First-principles data

[HSE06, as a correction to r2SCAN+rVV10] (0001) ZnK4As2 surface (R-3m): IP_HSE06 = 2.85 eV, EA (HSE06, most stable surface) = 1.34 eV
[HSE06, as a correction to r2SCAN+rVV10] (100) B1 AlN surface, atoms: as cut, against: Si: IP_HSE06 = 4.62 eV, electron affinity χ calculated with HSE06 = -1.54 eV; vs lab value: AlN (P63mc): ionisation energy = 9.5 eV (air-exposed epitaxial film, unchanged after sputter and anneal, synchrotron ARUPS), electron affinity = 1.9 eV
[HSE06, as a correction to r2SCAN+rVV10] CdO2 (Pnnm), (101) surface: IP_HSE06 = 5.67 eV, EA (HSE06, most stable surface) = 2.97 eV
[HSE06, as a correction to r2SCAN+rVV10] Cs3Li2CuTe3 (P-1), (001) surface: IP_HSE06 = 2.67 eV, EA (HSE06, most stable surface) = 0.10 eV
[HSE06, as a correction to r2SCAN+rVV10] (01-12) NiCdF6 surface (R-3): IP_HSE06 = 11.32 eV, EA (HSE06, most stable surface) = 7.34 eV
[HSE06, with the vacuum from r2SCAN+rVV10] (001) NbNiF8 surface (P-1): IP_HSE06 = 10.17 eV, EA (HSE06, most stable surface) = 8.22 eV
[HSE06, as a correction to r2SCAN+rVV10] (40-41) CdBe6H12 surface (R-3), against: Si: IP_HSE06 = 5.29 eV, electron affinity χ calculated with HSE06 = 2.06 eV
[HSE06, as a correction to r2SCAN] (010) Ta2Ba2O7 surface (Cmcm), atoms: as cut: IP_HSE06 = 5.39 eV, electron affinity χ calculated with HSE06 = 0.89 eV